| compound | symmetry | case | method | remark | result |
|---|---|---|---|---|---|
| Nb | Im-3m | impurity-diffusion jump of one aluminum atom into a neighboring niobium vacancy, jump vector (0.5, 0.5, 0.5) in fractional coordinates, jump length 2.86 Å | RPBE | not checked against measurements | forward hop barrier 0.73 eV |
| one adsorbed Sn atom on an Cu(111) substrate | - | adsorbed without reacting with the surface | RPBE | the same calculation in r2SCAN+rVV10 missed its lab check | energy gain on adsorption of an isolated atom, E(slab) + E(free atom) − E(adatom/slab) 2.83 eV |
| amorphous InGaZnO4 | - | In atom (bonded to 5 O; to 6 O without the defect; 2.10 Å from the defect) at an O vacancy (charge +2; the missing O was bonded to 3 In and 1 Zn; nearest metals In at 2.1 Å, Zn at 2.2 Å, In at 2.4 Å, In at 2.9 Å and Ga at 3.0 Å) | r2SCAN meta-GGA | not checked against measurements; a learned potential made the glass; without the cell's charged background, about 0.2 eV higher per unit of positive charge; with the core hole its sign may differ | initial-state In 1s core-level binding energy shift relative to the In average in the defect-free film 0.29 eV; initial-state In 1s core-level binding energy shift relative to the same atom in the defect-free structure 0.38 eV |
| periclase (MgO) | - | P replacing O, -1 charge state, 1 × 10²⁰ defects per cm³, excluding phonon scattering by free carriers | HSE06 (partly with r²SCAN force constants) + T-matrix and Boltzmann transport | the same calculation in r2SCAN missed its lab check on dopants that give free carriers; the defect's scattering is probably a little low | κL (300 K, boundary MFP 20 nm) 14.9 W/m-K; κL (300 K, boundary MFP 100 nm) 22.6 W/m-K; κL (300 K, boundary MFP 1000 nm) 30.7 W/m-K |
| α-cristobalite SiO2(101) with 4.9 single silanols per nm² | - | loss peak (mostly the O-H stretch of OH bonded to Hf; the lower in wavenumber of 2 such) in the infrared difference spectrum (after less before, reacting groups only, field normal to the surface, 20 cm-1 line width) of the step Hf-O-H* + SiCl4 → Hf-O-SiCl3* + HCl (earlier: HfCl4 binds at O-H and loses Cl as HCl, then H2O replaces the grafted group's Cl with OH, releasing HCl (three times)), 1.6 nm² cell | r²SCAN+rVV10 | such values missed their lab check in r2SCAN+rVV10; the product may have lower forms | harmonic wavenumber 3801 cm-1 |
| GeO(g) + e⁻ → Ge⁻(g) + O(g) | - | - | CCSD(T)//ωB97X-D3(BJ) | not checked against measurements | thermochemical onset at 0 K 5.52 eV |
| bare (110) face of tungsten | - | reaction Hf(NO3)4 → HfN4O12* (with its ring open) at a full inhibitor layer of bis(dimethylamino)dimethylsilane (bound by SiMe2(NMe2)2 → SiC4H12N* + C2H6N*; 1.3 per nm²), surface cell area 1.48 nm² | rev-vdW-DF2//r²SCAN+rVV10 | not checked against measurements | ETS relative to the separated reactants -2.51 eV |
| Al in place of one Ti atom 1.0 Å below the Si-terminated C49-TiSi2(021) surface | - | axes a < c < b, Al relaxes off the site | r²SCAN+rVV10 on rescaled rev-vdW-DF2 geometries | the same calculation in rev-vdW-DF2 missed its lab check on pure metals; the real surface would probably be partly covered by its own adatoms; reference state: metastable, as a structure with a displaced host atom lies lower | impurity segregation energy, E(this site) − E(same site type 4.5 Å deep) -1.29 eV |
| non-crystalline In–Ga–Zn oxide with [In]:[Ga]:[Zn] = 3:1:2 | - | In atom (bonded to 5 O at 2.13 to 2.19 Å), pristine structure from quench run 6 | HSE06 on r²SCAN geometries | such values missed their lab check, which had only other elements; a learned potential made the glass | ¹¹⁵In NQCC (C_Q) 224 MHz |
| monoclinic HfO2 | P21/c | Au on Hf's site, charge -2, spin 1/2, about C1 symmetry, nucleus: Hf with 7 O at 2.05 to 2.29 Å, 3.04 Å from the atom with the most spin | PBEsol on HSE06 geometries | - | N↑ − N↓ in the atom's Voronoi cell 0.001 electrons |
| Al2Cu | I4/mcm | (1 1 0) slab, outer planes as cut: Al/Cu2/Al/Al2 at depths of 0.0/0.8/1.6/2.9 Å, axes: 6.0 × 6.0 × 4.9 Å | rev-vdW-DF2 | not checked against measurements | work function 4.48 eV |
| gas-phase dissociation GeMe(NH2) → GeMe + NH2 | - | - | CCSD(T)//ωB97X-D3(BJ) | not checked against measurements | D_0 3.80 eV |
| reaction GeH3(NCO)(g) + e⁻ → GeH3⁺(g) + NCO(g) + 2e⁻ | - | - | r²SCAN-D4//ωB97X-D3(BJ) | not checked against measurements | thermochemical onset at 0 K 12.14 eV |
| Ta at the Σ3 (110) twist grain boundary in bcc Mo | - | one solute atom per 0.84 nm² | RPBE | the same calculation in r2SCAN missed its lab check | impurity segregation energy from substitutional solution in bulk molybdenum, energetically most favourable site (negative if bound) 0.06 eV |
| fluorinated (-111)-oriented slab of monoclinic ZrO2 with 18.0 × 10¹⁴ fluorine atoms per cm² | - | ligand transfer F* + Ga(NMe2)3 → NMe2* + GaF(NMe2)2, which hands NMe2 to a top Zr atom (originally bonded to 5 F and 3 O), 1.33 nm² supercell | r²SCAN+rVV10 | the starting site has a lower form; the surface is metastable, as it has a lower form | Bader charge of the reacting Zr atom at the transition state 2.69 e; Bader charge of the reacting F atom at the transition state -0.75 e; Bader charge of the reacting Ga atom at the transition state 1.71 e; Bader charge of the reacting N atom at the transition state -1.22 e |
| gas-phase dissociative electron attachment e⁻ + HfMeCl3 → HfCl3 + CH3⁻ | - | - | PBE0-D3(BJ)//ωB97X-D3(BJ) | not checked against measurements | thermochemical onset at 0 K 3.39 eV |